DFT results

wurtzite Al0.83Sc0.17N alloyed with In at 2.08% of the cation sites (zero stress, single Al39Sc8InN48 SQS, monodomain state) was studied in r2SCAN meta-GGA (remark: not checked against measurements), where its elastic constant C11 equals 346 GPa, its elastic constant C12 equals 141 GPa, its elastic constant C13 equals 122 GPa, its elastic constant C33 equals 290 GPa and its elastic constant C44 equals 107 GPa.